DFT results

Crystal & Symmetry & System & Theory & Remark & Result \\
\hline
PtP2O6 & #53 & (001)-oriented surface, terminated by half a plane of O over 2 O and PtP2, from the bulk band edges & HSE06 hybrid DFT & - & E_vac − E_VBM 8.7 eV \\
Rb2K2OI2 & I4/mmm & Ho on K's site & r²SCAN+rVV10 with HSE06 band edges & further charges may be stable & zero-phonon line for hole capture in charge state +1 1.48 eV; Franck–Condon shift for hole capture at charge +1 0.68 eV; average phonon energy ⟨ħω⟩ for hole trapping at a defect of charge +1 26 meV; Huang–Rhys factor S (lower bound, hole capture, q = +1) 26.2; classical energy barrier for hole capture by multiphonon emission at charge +1 0.24 eV; PL peak position for radiative hole capture by the +1 charge state 0.80 eV \\
beta-silicon nitride & - & Si-on-N antisite defect paired with Ge incorporated on the Si sublattice & HSE06 hybrid DFT & some electrons of Ge_Si–Si_N(-3) may be the host's own; Ge_Si–Si_N can rearrange into a lower defect & binding energy of the complex for Ge_Si′′ + Si_N′ -> (Ge_Si-Si_N)′′′ (positive means attraction) 1.03 eV \\
BiIn2GaS6 & #11 & missing In atom, 2e site (0.24, 0.25, 0.78) & HSE06 hybrid DFT & - & ε(3+/+) − E_v 0.37 eV; E_c − ε(3+/+) 2.35 eV; ε(+/-) − E_v 1.43 eV; E_c − ε(+/-) 1.29 eV; ε(-/3-) − E_v 1.44 eV; E_c − ε(-/3-) 1.28 eV \\